Computed values

At the r²SCAN0 level, Ag2O3 (Fdd2) (-3% biaxial strain in the (100) plane, other dimensions held) shows a calculated E_g of 2.88 eV.

According to r²SCAN+rVV10, KSnClI2 (P21/m, No. 11) has an average volume per atom of 34.7 Å^3/atom.